Relaxed structures from a DFT study of the reaction OH* + NH3 → NH2* + H2O (surface group's replacement) on hydroxylated monoclinic HfO2(-111), with 2.3 terminal OH and 2.3 bridging OH per nm²

They can include metastable forms, forms that only their symmetry keeps from distorting, and reference structures, such as a clean host or a free molecule. Many lattices were held, and may come from another functional. Learned potentials proposed many of the starting structures, and made any amorphous part.

A slab (15 H, 36 Hf, 1 N and 78 O atoms), relaxed in r2SCAN+rVV10 with the first 45 atoms held:
130
Lattice="11.8704 0 0 -4.9449 11.0328 0 0 0 25" pbc="T T F"
H 5.751 0.775 6.004
H 0.148 4.439 6
H 6.411 8.122 6.001
O 6.536 0.742 6.556
O 0.933 4.409 6.553
O 7.196 8.091 6.554
H 7.313 2.317 6.789
H 1.708 5.995 6.787
H -3.897 9.674 6.787
O 7.827 3.063 7.194
O 2.221 6.74 7.193
O -3.384 10.418 7.194
O 10.59 0.437 7.717
O 4.985 4.115 7.717
O -0.62 7.793 7.717
O 4.18 0.523 7.891
O -1.425 4.201 7.891
O 4.84 7.878 7.891
O 1.743 1.992 8.309
Hf 9.5 2.307 8.263
O 8.008 5.67 8.308
Hf 3.895 5.984 8.263
O 2.403 9.348 8.307
Hf -1.71 9.662 8.263
Hf 6.26 0.164 8.485
O 8.253 0.694 8.528
Hf 3.756 2.563 8.468
Hf 0.655 3.841 8.484
O 2.648 4.372 8.528
Hf -1.849 6.241 8.467
Hf 6.92 7.519 8.484
O -2.957 8.05 8.527
Hf 4.416 9.918 8.467
Hf 0.508 0.409 8.787
Hf 6.774 4.087 8.787
Hf 1.168 7.764 8.787
O 5.817 2.115 9.188
O 0.213 5.793 9.187
O 6.478 9.47 9.187
O -0.555 2.245 9.378
O 5.71 5.923 9.378
O 0.105 9.6 9.378
O 8.502 3.201 9.729
O 2.897 6.879 9.728
O -2.708 10.556 9.728
O 3.696 2.765 10.433
O -1.902 6.447 10.435
O 4.357 10.114 10.433
O 6.609 0.146 10.779
O 1.007 3.83 10.784
O 7.269 7.507 10.788
O 0.206 0.296 10.934
O 6.47 3.98 10.939
O 0.868 7.652 10.935
Hf 5.491 1.979 11.289
Hf -0.113 5.658 11.292
Hf 6.152 9.332 11.291
Hf -0.269 2.278 11.541
Hf 0.389 9.632 11.54
O 4.224 0.411 11.615
O -1.378 4.092 11.616
Hf 5.994 5.959 11.574
O 4.885 7.768 11.624
O 9.624 1.684 11.668
Hf 8.509 3.499 11.747
O 4.016 5.36 11.68
O -1.589 9.038 11.674
Hf 2.912 7.173 11.753
Hf -2.701 10.848 11.75
Hf 8.359 0.122 11.973
Hf 2.753 3.792 11.981
Hf -2.853 7.472 11.985
O 1.764 1.792 12.349
O 8.039 5.479 12.343
O 2.426 9.149 12.352
O 7.234 1.955 12.491
O 1.636 5.633 12.509
O -3.979 9.306 12.512
O 4.544 3.003 12.831
O -1.052 6.687 12.841
O 5.212 10.366 12.834
O -0.283 2.528 13.573
O 5.981 6.194 13.606
O 0.37 9.88 13.572
O 8.8 3.522 13.909
O -2.416 10.881 13.921
O 3.209 7.214 13.95
O 2.41 3.643 14.073
O -3.174 7.34 14.08
O 3.081 11.031 14.056
Hf 1.467 1.683 14.504
Hf 7.725 5.358 14.493
Hf 2.122 9.048 14.498
O 5.593 1.38 14.727
O -0.002 5.073 14.741
Hf 7.584 1.93 14.788
Hf 4.491 3.203 14.793
Hf 1.993 5.603 14.781
Hf -1.11 6.889 14.804
O 6.238 8.753 14.782
Hf -3.63 9.281 14.8
Hf 5.145 10.591 14.793
O 0.239 0.097 15.003
Hf -1.265 3.477 15.025
O 6.507 3.758 15.004
O 0.905 7.449 15.008
Hf -0.607 10.823 15.032
Hf 4.985 7.171 15.127
O 9.653 1.579 15.408
O 4.052 5.192 15.37
O -1.559 8.926 15.412
O 3.261 1.659 15.575
O -2.33 5.336 15.558
O 3.897 9.095 15.556
O 0.412 2.723 16.095
O 6.77 6.367 16.079
O 1.071 10.072 16.095
H 0.923 3.477 16.487
H 7.278 7.123 16.477
H 1.594 10.829 16.482
O 7.304 1.323 16.723
O 1.733 5.054 16.742
O 7.965 8.702 16.749
H 8.119 1.282 17.232
H 2.57 4.867 17.178
H -3.085 8.667 17.252
N 4.525 7.165 17.42
H 3.536 7.219 17.653
H 4.915 6.313 17.812
H 4.986 7.957 17.862

A slab (15 H, 36 Hf, 1 N and 78 O atoms), relaxed in r2SCAN+rVV10 with the first 45 atoms held:
130
Lattice="11.8704 0 0 -4.9449 11.0328 0 0 0 25" pbc="T T F"
H 5.751 0.775 6.004
H 0.148 4.439 6
H 6.411 8.122 6.001
O 6.536 0.742 6.556
O 0.933 4.409 6.553
O 7.196 8.091 6.554
H 7.313 2.317 6.789
H 1.708 5.995 6.787
H -3.897 9.674 6.787
O 7.827 3.063 7.194
O 2.221 6.74 7.193
O -3.384 10.418 7.194
O 10.59 0.437 7.717
O 4.985 4.115 7.717
O -0.62 7.793 7.717
O 4.18 0.523 7.891
O -1.425 4.201 7.891
O 4.84 7.878 7.891
O 1.743 1.992 8.309
Hf 9.5 2.307 8.263
O 8.008 5.67 8.308
Hf 3.895 5.984 8.263
O 2.403 9.348 8.307
Hf -1.71 9.662 8.263
Hf 6.26 0.164 8.485
O 8.253 0.694 8.528
Hf 3.756 2.563 8.468
Hf 0.655 3.841 8.484
O 2.648 4.372 8.528
Hf -1.849 6.241 8.467
Hf 6.92 7.519 8.484
O -2.957 8.05 8.527
Hf 4.416 9.918 8.467
Hf 0.508 0.409 8.787
Hf 6.774 4.087 8.787
Hf 1.168 7.764 8.787
O 5.817 2.115 9.188
O 0.213 5.793 9.187
O 6.478 9.47 9.187
O -0.555 2.245 9.378
O 5.71 5.923 9.378
O 0.105 9.6 9.378
O 8.502 3.201 9.729
O 2.897 6.879 9.728
O -2.708 10.556 9.728
O 3.694 2.766 10.432
O -1.899 6.44 10.435
O 4.357 10.108 10.435
O 6.606 0.145 10.782
O 1.008 3.831 10.784
O 7.271 7.519 10.801
O 0.206 0.289 10.936
O 6.47 3.983 10.946
O 0.864 7.651 10.937
Hf 5.492 1.986 11.287
Hf -0.103 5.654 11.293
Hf 6.142 9.331 11.287
Hf -0.271 2.277 11.539
Hf 0.387 9.627 11.541
O 4.224 0.41 11.613
O -1.374 4.088 11.616
Hf 5.992 5.966 11.615
O 4.883 7.769 11.625
O 9.624 1.677 11.665
Hf 8.51 3.496 11.745
O 4.021 5.364 11.696
O -1.604 9.037 11.671
Hf -2.693 10.861 11.737
Hf 2.913 7.175 11.767
Hf 8.354 0.12 11.973
Hf 2.752 3.799 11.984
Hf -2.846 7.453 11.976
O 1.76 1.794 12.337
O 8.054 5.475 12.336
O 2.415 9.153 12.354
O 7.234 1.958 12.485
O 1.64 5.637 12.51
O -3.988 9.311 12.546
O 4.532 2.994 12.824
O -1.052 6.682 12.838
O 5.217 10.349 12.843
O -0.299 2.501 13.574
O 6.021 6.233 13.636
O 0.338 9.842 13.579
O 8.803 3.517 13.907
O -2.416 10.882 13.895
O 8.015 0.008 14.04
O 3.195 7.235 13.971
O 2.381 3.629 14.065
O -3.162 7.343 14.08
Hf 1.466 1.698 14.496
Hf 7.715 5.343 14.485
Hf 2.116 9.039 14.508
O 5.588 1.357 14.704
O -0.009 5.061 14.708
Hf -3.642 9.301 14.679
Hf 7.578 1.923 14.783
Hf 4.479 3.197 14.786
Hf 2.011 5.607 14.808
Hf -1.105 6.863 14.803
Hf 5.144 10.611 14.798
O 6.278 8.796 14.938
O 0.257 0.107 15.027
Hf -1.263 3.476 15.026
O 6.505 3.731 14.983
O 0.879 7.447 15.016
Hf -0.606 10.829 15.025
O 4.056 5.147 15.263
Hf 4.935 7.198 15.264
O 9.644 1.58 15.426
O -1.647 8.933 15.477
O 3.893 9.158 15.528
O 3.253 1.639 15.575
O -2.334 5.326 15.57
O 0.413 2.716 16.094
O 6.763 6.319 16.062
O 1.042 10.07 16.102
H 0.938 3.469 16.489
H 1.567 10.829 16.487
O 7.275 1.312 16.715
O 1.677 4.991 16.717
H 6.951 6.348 17.001
O -3.682 9.184 16.986
H -2.718 9.179 17.136
H 8.081 1.256 17.236
N 4.245 7.116 17.218
H 2.436 5.122 17.294
H -4.088 9.903 17.485
H 3.871 7.919 17.708
H 4.329 6.337 17.86

A slab (15 H, 36 Hf, 1 N and 78 O atoms), relaxed in r2SCAN+rVV10 with the first 45 atoms held:
130
Lattice="11.8704 0 0 -4.9449 11.0328 0 0 0 25" pbc="T T F"
H 5.751 0.775 6.004
H 0.148 4.439 6
H 6.411 8.122 6.001
O 6.536 0.742 6.556
O 0.933 4.409 6.553
O 7.196 8.091 6.554
H 7.313 2.317 6.789
H 1.708 5.995 6.787
H -3.897 9.674 6.787
O 7.827 3.063 7.194
O 2.221 6.74 7.193
O -3.384 10.418 7.194
O 10.59 0.437 7.717
O 4.985 4.115 7.717
O -0.62 7.793 7.717
O 4.18 0.523 7.891
O -1.425 4.201 7.891
O 4.84 7.878 7.891
O 1.743 1.992 8.309
Hf 9.5 2.307 8.263
O 8.008 5.67 8.308
Hf 3.895 5.984 8.263
O 2.403 9.348 8.307
Hf -1.71 9.662 8.263
Hf 6.26 0.164 8.485
O 8.253 0.694 8.528
Hf 3.756 2.563 8.468
Hf 0.655 3.841 8.484
O 2.648 4.372 8.528
Hf -1.849 6.241 8.467
Hf 6.92 7.519 8.484
O -2.957 8.05 8.527
Hf 4.416 9.918 8.467
Hf 0.508 0.409 8.787
Hf 6.774 4.087 8.787
Hf 1.168 7.764 8.787
O 5.817 2.115 9.188
O 0.213 5.793 9.187
O 6.478 9.47 9.187
O -0.555 2.245 9.378
O 5.71 5.923 9.378
O 0.105 9.6 9.378
O 8.502 3.201 9.729
O 2.897 6.879 9.728
O -2.708 10.556 9.728
O 3.705 2.765 10.435
O -1.904 6.452 10.434
O 4.355 10.13 10.439
O 6.622 0.151 10.794
O 1.006 3.829 10.778
O 7.269 7.51 10.788
O 0.206 0.3 10.94
O 6.473 3.972 10.941
O 0.867 7.655 10.938
Hf 5.501 1.974 11.294
Hf -0.117 5.657 11.292
Hf 6.133 9.347 11.315
Hf -0.27 2.28 11.539
Hf 5.998 5.96 11.539
Hf 0.396 9.638 11.54
O 4.228 0.413 11.609
O -1.387 4.094 11.602
O 4.88 7.762 11.613
O 9.626 1.687 11.694
O 4.018 5.357 11.675
Hf 2.904 7.168 11.749
O -1.584 9.04 11.678
Hf -2.697 10.852 11.746
Hf 8.508 3.495 11.752
Hf 8.381 0.105 12.023
Hf 2.754 3.794 11.977
Hf -2.853 7.475 11.98
O 1.772 1.799 12.343
O 8.032 5.482 12.346
O 2.425 9.148 12.361
O 7.239 1.945 12.527
O 1.625 5.622 12.5
O -3.97 9.308 12.509
O 4.549 2.998 12.843
O -1.062 6.684 12.845
O 5.191 10.334 12.868
O -0.252 2.591 13.559
O 5.985 6.211 13.573
O 0.378 9.895 13.577
O 8.786 3.563 13.915
O 3.184 7.185 13.905
O -2.391 10.892 13.906
O 2.43 3.665 14.077
O -3.187 7.342 14.085
O 3.07 11 14.139
Hf 1.466 1.694 14.489
Hf 7.729 5.372 14.503
Hf 2.126 9.022 14.5
O -0.014 5.085 14.748
O 5.59 1.403 14.788
Hf 7.602 1.947 14.806
Hf 4.486 3.219 14.801
Hf 1.977 5.605 14.795
Hf -1.119 6.897 14.808
O 6.251 8.746 14.772
Hf -3.632 9.302 14.765
O 0.25 0.11 14.912
Hf 5.126 10.571 14.922
Hf -1.27 3.486 15.016
O 6.499 3.781 15.012
Hf 4.992 7.148 15.028
O 0.893 7.451 15.009
Hf -0.607 10.829 15.027
O 9.667 1.603 15.314
O 4.051 5.249 15.413
O -1.567 8.935 15.411
O 3.251 1.671 15.576
O -2.347 5.356 15.573
O 3.884 8.95 15.58
O 0.39 2.699 16.1
O 6.675 6.397 16.106
O 1.075 10.064 16.11
H 0.913 3.452 16.495
H 7.186 7.145 16.498
H 1.634 10.779 16.487
O 1.696 4.99 16.723
O 7.453 1.485 16.784
O -3.918 8.815 16.755
H 2.502 4.945 17.246
H -3.091 8.755 17.243
N 5.661 10.614 17.188
H 6.679 1.773 17.276
H 10.968 0.513 17.376
H 6.416 9.939 17.36
H 4.887 10.44 17.82

A slab (15 H, 36 Hf, 1 N and 78 O atoms), relaxed in r2SCAN+rVV10 with the first 45 atoms held:
130
Lattice="11.8704 0 0 -4.9449 11.0328 0 0 0 25" pbc="T T F"
H 5.751 0.775 6.004
H 0.148 4.439 6
H 6.411 8.122 6.001
O 6.536 0.742 6.556
O 0.933 4.409 6.553
O 7.196 8.091 6.554
H 7.313 2.317 6.789
H 1.708 5.995 6.787
H -3.897 9.674 6.787
O 7.827 3.063 7.194
O 2.221 6.74 7.193
O -3.384 10.418 7.194
O 10.59 0.437 7.717
O 4.985 4.115 7.717
O -0.62 7.793 7.717
O 4.18 0.523 7.891
O -1.425 4.201 7.891
O 4.84 7.878 7.891
O 1.743 1.992 8.309
Hf 9.5 2.307 8.263
O 8.008 5.67 8.308
Hf 3.895 5.984 8.263
O 2.403 9.348 8.307
Hf -1.71 9.662 8.263
Hf 6.26 0.164 8.485
O 8.253 0.694 8.528
Hf 3.756 2.563 8.468
Hf 0.655 3.841 8.484
O 2.648 4.372 8.528
Hf -1.849 6.241 8.467
Hf 6.92 7.519 8.484
O -2.957 8.05 8.527
Hf 4.416 9.918 8.467
Hf 0.508 0.409 8.787
Hf 6.774 4.087 8.787
Hf 1.168 7.764 8.787
O 5.817 2.116 9.188
O 0.213 5.793 9.187
O 6.478 9.47 9.187
O -0.556 2.245 9.378
O 5.71 5.923 9.378
O 0.104 9.6 9.378
O 8.502 3.201 9.728
O 2.897 6.879 9.728
O -2.708 10.556 9.728
O 3.703 2.766 10.436
O -1.905 6.449 10.434
O 4.357 10.127 10.439
O 6.62 0.151 10.793
O 1.006 3.829 10.779
O 7.269 7.51 10.788
O 0.207 0.3 10.94
O 6.473 3.973 10.941
O 0.867 7.655 10.938
Hf 5.498 1.976 11.295
Hf -0.115 5.656 11.292
Hf 6.134 9.347 11.315
Hf -0.269 2.279 11.54
Hf 5.997 5.959 11.538
Hf 0.396 9.638 11.542
O 4.226 0.414 11.608
O -1.385 4.093 11.606
O 4.879 7.764 11.614
O 9.626 1.685 11.688
Hf 8.51 3.494 11.75
O 4.017 5.36 11.674
O -1.586 9.04 11.676
Hf -2.697 10.852 11.746
Hf 2.903 7.171 11.751
Hf 8.382 0.104 12.017
Hf 2.755 3.796 11.98
Hf -2.853 7.473 11.978
O 1.768 1.801 12.346
O 8.032 5.479 12.346
O 2.424 9.151 12.362
O 7.24 1.944 12.521
O 1.625 5.623 12.502
O -3.971 9.307 12.509
O 4.547 3.005 12.844
O -1.062 6.683 12.844
O 5.199 10.339 12.871
O -0.27 2.568 13.566
O 5.986 6.214 13.571
O 0.373 9.893 13.575
O 8.789 3.549 13.911
O 3.182 7.19 13.907
O -2.397 10.891 13.906
O 2.426 3.663 14.08
O -3.189 7.339 14.083
O 3.085 11.006 14.125
Hf 1.466 1.692 14.491
Hf 7.728 5.369 14.499
Hf 2.118 9.032 14.508
O 5.585 1.399 14.749
O -0.016 5.083 14.749
Hf 7.58 1.943 14.791
Hf 4.485 3.215 14.808
Hf 1.976 5.607 14.796
Hf -1.121 6.896 14.807
O 6.247 8.75 14.773
Hf -3.631 9.301 14.756
O 0.247 0.111 14.923
Hf 5.126 10.571 14.925
Hf -1.272 3.484 15.019
O 6.499 3.781 15.001
Hf 4.989 7.148 15.024
O 0.891 7.451 15.009
Hf -0.606 10.83 15.033
O 9.641 1.622 15.398
O 4.05 5.25 15.408
O -1.573 8.931 15.403
O 3.252 1.666 15.574
O -2.351 5.351 15.572
O 3.884 8.959 15.58
O 0.393 2.702 16.102
O 6.674 6.395 16.101
O 1.064 10.07 16.101
H 0.917 3.456 16.493
H 7.187 7.141 16.493
H 1.584 10.825 16.491
O 7.297 1.342 16.729
O 1.697 4.994 16.724
O -3.915 8.809 16.75
H 2.503 4.943 17.247
H -3.087 8.755 17.239
N 5.704 10.551 17.195
H 8.1 1.337 17.257
H 6.492 9.892 17.293
H 10.997 0.445 17.429
H 4.977 10.293 17.854

A slab (13 H, 36 Hf, 1 N and 77 O atoms), relaxed in r2SCAN+rVV10 with the first 45 atoms held:
127
Lattice="11.8704 0 0 -4.9449 11.0328 0 0 0 25" pbc="T T F"
H 5.751 0.775 6.004
H 0.148 4.439 6
H 6.411 8.122 6.001
O 6.536 0.742 6.556
O 0.933 4.409 6.553
O 7.196 8.091 6.554
H 7.313 2.317 6.789
H 1.708 5.995 6.787
H -3.897 9.674 6.787
O 7.827 3.063 7.194
O 2.221 6.74 7.193
O -3.384 10.418 7.194
O 10.59 0.437 7.717
O 4.985 4.115 7.717
O -0.62 7.793 7.717
O 4.18 0.523 7.891
O -1.425 4.201 7.891
O 4.84 7.878 7.891
O 1.743 1.992 8.309
Hf 9.5 2.307 8.263
O 8.008 5.67 8.308
Hf 3.895 5.984 8.263
O 2.403 9.348 8.307
Hf -1.71 9.662 8.263
Hf 6.26 0.164 8.485
O 8.253 0.694 8.528
Hf 3.756 2.563 8.468
Hf 0.655 3.841 8.484
O 2.648 4.372 8.528
Hf -1.849 6.241 8.467
Hf 6.92 7.519 8.484
O -2.957 8.05 8.527
Hf 4.416 9.918 8.467
Hf 0.508 0.409 8.787
Hf 6.774 4.087 8.787
Hf 1.168 7.764 8.787
O 5.817 2.115 9.188
O 0.213 5.793 9.187
O 6.478 9.47 9.187
O -0.555 2.245 9.378
O 5.71 5.923 9.378
O 0.105 9.6 9.378
O 8.502 3.201 9.729
O 2.897 6.879 9.728
O -2.708 10.556 9.728
O 3.7 2.769 10.436
O -1.905 6.448 10.436
O 4.36 10.124 10.434
O 6.612 0.15 10.783
O 1.007 3.83 10.784
O 7.273 7.503 10.781
O 0.206 0.299 10.938
O 6.472 3.976 10.938
O 0.866 7.654 10.938
Hf 5.49 1.978 11.294
Hf -0.116 5.658 11.294
Hf 6.154 9.332 11.291
Hf -0.267 2.28 11.543
Hf 5.998 5.957 11.541
Hf 0.391 9.634 11.544
O 4.224 0.413 11.615
O -1.381 4.091 11.613
O 4.885 7.768 11.611
O 9.626 1.681 11.683
O 4.02 5.362 11.681
O -1.586 9.04 11.682
Hf 8.511 3.495 11.752
Hf 2.906 7.174 11.752
Hf -2.702 10.849 11.754
Hf 8.358 0.115 11.983
Hf 2.754 3.797 11.985
Hf -2.853 7.475 11.99
O 1.769 1.799 12.352
O 8.032 5.474 12.353
O 2.428 9.152 12.354
O 7.236 1.949 12.502
O 1.632 5.629 12.504
O -3.977 9.305 12.498
O 4.548 3.009 12.843
O -1.061 6.685 12.845
O 5.204 10.347 12.843
O -0.275 2.545 13.572
O 5.992 6.23 13.573
O 0.385 9.896 13.575
O 8.8 3.526 13.918
O 3.198 7.208 13.921
O -2.408 10.888 13.922
O 2.429 3.662 14.083
O -3.186 7.336 14.089
O 3.085 11.015 14.081
Hf 1.468 1.688 14.508
Hf 7.736 5.362 14.507
Hf 2.127 9.041 14.51
O 5.591 1.396 14.735
O -0.009 5.073 14.74
Hf 7.588 1.931 14.794
Hf 4.491 3.213 14.808
Hf 1.985 5.61 14.797
Hf -1.116 6.889 14.811
O 6.262 8.763 14.802
Hf -3.607 9.291 14.818
Hf 5.15 10.574 14.803
O 0.233 0.107 14.975
Hf -1.26 3.472 15.034
O 6.504 3.775 14.993
Hf 5.008 7.146 15.036
O 0.902 7.451 14.998
Hf -0.601 10.828 15.036
O 9.658 1.572 15.401
O 4.06 5.253 15.404
O -1.545 8.915 15.381
O 3.264 1.666 15.572
O -2.342 5.334 15.569
O 3.92 9.021 15.574
O 0.416 2.718 16.095
O 6.696 6.394 16.094
O 1.076 10.075 16.095
H 0.933 3.473 16.493
H 7.258 7.131 16.478
H 1.592 10.829 16.494
O 7.298 1.339 16.722
O 1.701 5.011 16.724
N -3.831 8.791 16.853
H 8.09 1.304 17.268
H 2.493 4.967 17.268
H 7.233 9.045 17.415
H -3.026 8.75 17.467

A slab (13 H, 36 Hf, 1 N and 77 O atoms), relaxed in r2SCAN+rVV10 with the first 45 atoms held:
127
Lattice="11.8704 0 0 -4.9449 11.0328 0 0 0 25" pbc="T T F"
H 5.751 0.775 6.004
H 0.148 4.439 6
H 6.411 8.122 6.001
O 6.536 0.742 6.556
O 0.933 4.409 6.553
O 7.196 8.091 6.554
H 7.313 2.317 6.789
H 1.708 5.995 6.787
H -3.897 9.674 6.787
O 7.827 3.063 7.194
O 2.221 6.74 7.193
O -3.384 10.418 7.194
O 10.59 0.437 7.717
O 4.985 4.115 7.717
O -0.62 7.793 7.717
O 4.18 0.523 7.891
O -1.425 4.201 7.891
O 4.84 7.878 7.891
O 1.743 1.992 8.309
Hf 9.5 2.307 8.263
O 8.008 5.67 8.308
Hf 3.895 5.984 8.263
O 2.403 9.348 8.307
Hf -1.71 9.662 8.263
Hf 6.26 0.164 8.485
O 8.253 0.694 8.528
Hf 3.756 2.563 8.468
Hf 0.655 3.841 8.484
O 2.648 4.372 8.528
Hf -1.849 6.241 8.467
Hf 6.92 7.519 8.484
O -2.957 8.05 8.527
Hf 4.416 9.918 8.467
Hf 0.508 0.409 8.787
Hf 6.774 4.087 8.787
Hf 1.168 7.764 8.787
O 5.817 2.116 9.188
O 0.213 5.793 9.187
O 6.478 9.47 9.187
O -0.556 2.245 9.378
O 5.71 5.923 9.378
O 0.104 9.6 9.378
O 8.502 3.201 9.728
O 2.897 6.879 9.728
O -2.708 10.556 9.728
O 3.708 2.783 10.428
O -1.912 6.453 10.434
O 4.373 10.136 10.443
O 6.62 0.144 10.797
O 1.005 3.84 10.769
O 7.282 7.523 10.799
O 0.202 0.291 10.946
O 6.472 3.978 10.938
O 0.863 7.663 10.944
Hf 5.497 1.976 11.289
Hf -0.113 5.657 11.278
Hf 6.155 9.337 11.295
Hf -0.269 2.286 11.534
Hf 5.997 5.966 11.541
O 4.221 0.415 11.563
O -1.39 4.084 11.582
O 4.882 7.77 11.569
Hf 0.377 9.643 11.593
O 9.633 1.659 11.713
O 4.034 5.375 11.705
O -1.602 9.038 11.692
Hf -2.692 10.869 11.738
Hf 8.512 3.479 11.754
Hf 2.902 7.189 11.756
Hf 8.353 0.099 12.004
Hf 2.758 3.813 11.962
Hf -2.852 7.47 12.005
O 1.767 1.826 12.312
O 8.023 5.458 12.35
O 2.416 9.159 12.368
O 7.231 1.941 12.51
O 1.63 5.643 12.49
O -3.972 9.321 12.562
O 4.546 2.992 12.827
O -1.08 6.643 12.826
O 5.193 10.251 12.895
O -0.265 2.59 13.554
O 6.03 6.344 13.578
O 0.365 9.928 13.618
O 8.811 3.512 13.919
O 3.216 7.222 13.913
O -2.342 10.954 13.853
O 2.445 3.702 14.046
O -3.222 7.318 14.108
O 3.088 11.024 14.102
Hf 1.49 1.736 14.46
Hf 7.758 5.353 14.485
Hf 2.085 9.063 14.515
Hf -3.517 9.388 14.745
O 0.243 0.149 14.809
O 5.565 1.402 14.822
Hf 7.561 1.918 14.81
Hf 4.5 3.236 14.786
O 0.016 5.039 14.751
Hf 2.003 5.623 14.792
Hf -1.101 6.831 14.78
Hf 5.178 10.583 14.842
O 6.505 3.784 14.938
Hf -1.254 3.453 15.041
O 0.915 7.431 14.996
Hf 5.013 7.173 15.057
O -1.503 8.784 15.188
O 6.412 8.805 15.192
Hf -0.71 10.85 15.188
O 9.679 1.553 15.418
O 4.081 5.302 15.405
O 3.245 1.777 15.549
O 3.938 9.014 15.539
O -2.347 5.306 15.584
O 0.429 2.69 16.092
O 6.651 6.259 16.136
O 1.053 10.062 16.136
H 0.954 3.445 16.48
H 1.569 10.804 16.54
N -2.584 10.411 16.555
O 1.736 4.98 16.712
H 7.169 6.858 16.682
O 7.331 1.378 16.756
H 1.914 0.136 17.067
H 2.537 4.932 17.241
H -2.284 9.717 17.235
H 8.149 1.334 17.261

A slab (13 H, 36 Hf, 1 N and 77 O atoms), relaxed in r2SCAN+rVV10 with the first 45 atoms held:
127
Lattice="11.8704 0 0 -4.9449 11.0328 0 0 0 25" pbc="T T F"
H 5.751 0.775 6.004
H 0.148 4.439 6
H 6.411 8.122 6.001
O 6.536 0.742 6.556
O 0.933 4.409 6.553
O 7.196 8.091 6.554
H 7.313 2.317 6.789
H 1.708 5.995 6.787
H -3.897 9.674 6.787
O 7.827 3.063 7.194
O 2.221 6.74 7.193
O -3.384 10.418 7.194
O 10.59 0.437 7.717
O 4.985 4.115 7.717
O -0.62 7.793 7.717
O 4.18 0.523 7.891
O -1.425 4.201 7.891
O 4.84 7.878 7.891
O 1.743 1.992 8.309
Hf 9.5 2.307 8.263
O 8.008 5.67 8.308
Hf 3.895 5.984 8.263
O 2.403 9.348 8.307
Hf -1.71 9.662 8.263
Hf 6.26 0.164 8.485
O 8.253 0.694 8.528
Hf 3.756 2.563 8.468
Hf 0.655 3.841 8.484
O 2.648 4.372 8.528
Hf -1.849 6.241 8.467
Hf 6.92 7.519 8.484
O -2.957 8.05 8.527
Hf 4.416 9.918 8.467
Hf 0.508 0.409 8.787
Hf 6.774 4.087 8.787
Hf 1.168 7.764 8.787
O 5.817 2.115 9.188
O 0.213 5.793 9.187
O 6.478 9.47 9.187
O -0.555 2.245 9.378
O 5.71 5.923 9.378
O 0.105 9.6 9.378
O 8.502 3.201 9.729
O 2.897 6.879 9.728
O -2.708 10.556 9.728
O 3.695 2.77 10.43
O -1.898 6.434 10.434
O 4.359 10.112 10.44
O 6.612 0.142 10.788
O 1.007 3.836 10.781
O 7.269 7.524 10.801
O 0.205 0.289 10.938
O 6.467 3.981 10.946
O 0.863 7.653 10.939
Hf 5.496 1.988 11.286
Hf -0.1 5.652 11.296
Hf 6.134 9.333 11.283
Hf -0.271 2.279 11.538
O 4.228 0.41 11.592
O -1.376 4.087 11.617
Hf 5.99 5.969 11.612
O 4.879 7.771 11.616
Hf 0.384 9.627 11.551
O 9.626 1.669 11.674
Hf 8.509 3.49 11.748
O 4.023 5.368 11.701
O -1.608 9.039 11.674
Hf -2.683 10.879 11.728
Hf 2.91 7.176 11.771
Hf 8.354 0.115 11.988
Hf 2.752 3.803 11.985
Hf -2.84 7.442 11.964
O 1.758 1.808 12.325
O 8.046 5.468 12.33
O 2.407 9.155 12.364
O 7.234 1.953 12.489
O 1.64 5.638 12.511
O -3.984 9.313 12.539
O 4.529 2.989 12.823
O -1.053 6.681 12.841
O 5.226 10.324 12.871
O -0.299 2.505 13.57
O 6.027 6.267 13.632
O 0.318 9.837 13.595
O 8.796 3.514 13.909
O -2.394 10.913 13.862
O 3.189 7.236 13.972
O 8.014 0.004 14.052
O 2.381 3.638 14.066
O -3.171 7.329 14.061
Hf 1.471 1.71 14.494
Hf 7.709 5.343 14.484
Hf 2.112 9.042 14.516
Hf -3.628 9.312 14.597
O 5.583 1.35 14.716
O -0.015 5.071 14.704
Hf 7.575 1.916 14.793
Hf 4.478 3.193 14.785
Hf 2.011 5.616 14.824
Hf -1.121 6.865 14.809
Hf 5.165 10.615 14.828
O 0.285 0.102 15.005
Hf -1.261 3.479 15.024
O 6.502 3.731 14.985
O 0.862 7.455 15.024
O 6.341 8.799 15.082
Hf -0.627 10.828 15.055
O 4.064 5.144 15.253
Hf 4.934 7.198 15.269
O 9.65 1.573 15.423
O -1.762 8.969 15.488
O 3.912 9.149 15.515
O 3.251 1.644 15.578
O -2.338 5.323 15.562
O 0.407 2.717 16.083
O 6.762 6.304 16.084
O 1.039 10.063 16.108
H 0.929 3.466 16.492
H 1.556 10.818 16.505
O 7.278 1.324 16.725
O 1.654 4.966 16.715
H 6.783 6.013 16.998
N 4.113 7.055 17.166
H 8.074 1.28 17.262
H 2.372 5.111 17.337
H 3.831 7.866 17.703
H 4.157 6.25 17.778
